Computed values

r2SCAN+rVV10 run on film of cubic KF(100) on trigonal CaSb2O6(10-12) finished: W_sep = 0.633 J m⁻², d_min (film–substrate) = 2.13 Å, interface dipole potential step ΔV = -2.27 eV
r2SCAN+rVV10 run on film of orthorhombic GeSe(001) on tetragonal CuGaS2(110) finished: W_sep = 0.452 J m⁻², d_min (film–substrate) = 2.40 Å, interface dipole potential step ΔV = -0.850 eV
r2SCAN+rVV10 run on film of tetragonal CoPt(001) on monoclinic Ga2O3(100) (remark: this method failed a lab check: work of separation) finished: W_sep = 1.26 J m⁻²
r2SCAN+rVV10 run on film of hexagonal WS2(0001) on cubic CaF2(111) finished: W_sep = 0.243 J m⁻², d_min (film–substrate) = 3.05 Å, interface dipole potential step ΔV = 0.137 eV
r2SCAN+rVV10 run on film of orthorhombic RbO(001) on monoclinic Ga2O3(100) finished: W_sep = 0.466 J m⁻², d_min (film–substrate) = 3.04 Å, interface dipole potential step ΔV = -2.93 eV
r2SCAN+rVV10 run on film of tetragonal PrOCl(001) on orthorhombic Ta3N5(001) finished: W_sep = 0.392 J m⁻², d_min (film–substrate) = 2.74 Å, interface dipole potential step ΔV = -0.581 eV
r2SCAN+rVV10 run on film of SnSe(100) [Pnma] on cubic Ge(111) finished: W_sep = 0.849 J m⁻², d_min (film–substrate) = 2.47 Å, interface dipole potential step ΔV = -0.965 eV
r2SCAN+rVV10 run on film of cubic CdTe(100) on tetragonal MgF2(100), lattice match 2 finished: W_sep = 0.335 J m⁻², d_min (film–substrate) = 2.42 Å, interface dipole potential step ΔV = -0.427 eV
r2SCAN+rVV10 run on film of hexagonal Mg(0001) on tetragonal TmOI(001) (remark: this method failed a lab check: work of separation) finished: W_sep = 0.195 J m⁻²
r2SCAN+rVV10 run on film of orthorhombic Ag2O3(010) on hexagonal WSe2(0001) finished: W_sep = 0.579 J m⁻², d_min (film–substrate) = 1.69 Å, interface dipole potential step ΔV = 1.54 eV
r2SCAN+rVV10 run on film of cubic CaS(100) on hexagonal TlInS2(0001) finished: W_sep = 0.243 J m⁻², d_min (film–substrate) = 3.24 Å, interface dipole potential step ΔV = -0.0420 eV
r2SCAN+rVV10 run on film of cubic SrO(100) on cubic PrN(100), lattice match 2 finished: W_sep = 0.476 J m⁻², d_min (film–substrate) = 2.67 Å, interface dipole potential step ΔV = -0.792 eV
r2SCAN+rVV10 run on C2/c Pd5B2(100) on R-3m RbNdS2(10-14) (remark: this method failed a lab check: work of separation) finished: W_sep = 1.15 J m⁻²
r2SCAN+rVV10 run on film of cubic Nb3Au(110) on orthorhombic Na2S5(011), lattice match 2 (remark: this method failed a lab check: work of separation) finished: W_sep = 3.86 J m⁻²
r2SCAN+rVV10 run on film of tetragonal TiGa3(101) on orthorhombic MgTe2O5(010) (remark: this method failed a lab check: work of separation) finished: W_sep = 2.01 J m⁻²
r2SCAN+rVV10 run on film of monoclinic SrSiO3(10-1) on orthorhombic Al2TiO5(011) finished: W_sep = 0.936 J m⁻², d_min (film–substrate) = 1.80 Å, interface dipole potential step ΔV = -0.380 eV
r2SCAN+rVV10 run on film of rhombohedral RbErS2(0001) on orthorhombic Ta3N5(001) finished: W_sep = 0.256 J m⁻², d_min (film–substrate) = 3.28 Å, interface dipole potential step ΔV = -1.68 eV
r2SCAN+rVV10 run on film of cubic CaSe(100) on orthorhombic PbZrO3(001) finished: W_sep = 1.44 J m⁻², d_min (film–substrate) = 2.50 Å, interface dipole potential step ΔV = 0.911 eV
r2SCAN+rVV10 run on film of orthorhombic YSi(010) on orthorhombic Sr2Nb2O7(010) (remark: this method failed a lab check: work of separation) finished: W_sep = 1.76 J m⁻²
r2SCAN+rVV10 run on film of rhombohedral PtCoO2(01-12) on SiC(110) [F-43m] (remark: this method failed a lab check: work of separation) finished: W_sep = 2.74 J m⁻²
r2SCAN+rVV10 run on film of rhombohedral NaHoS2(10-14) on cubic ZnAl2O4(110), lattice match 2 finished: W_sep = 1.24 J m⁻², d_min (film–substrate) = 2.12 Å, interface dipole potential step ΔV = -0.868 eV
r2SCAN+rVV10 run on film of hexagonal Hf2S(0001) on orthorhombic W2C(101) finished: W_sep = 5.22 J m⁻², d_min (film–substrate) = 2.24 Å, work function difference (Hf2S minus W2C) = -0.358 eV
r2SCAN+rVV10 run on film of rhombohedral LaCuO3(01-12) on cubic Cu(100) finished: W_sep = 3.02 J m⁻², d_min (film–substrate) = 1.89 Å, work function difference (LaCuO3 minus Cu) = 1.64 eV
r2SCAN+rVV10 run on film of orthorhombic Cu3PSe4(010) on rhombohedral BaSnF6(11-20) finished: W_sep = 0.222 J m⁻², d_min (film–substrate) = 2.75 Å, interface dipole potential step ΔV = -0.181 eV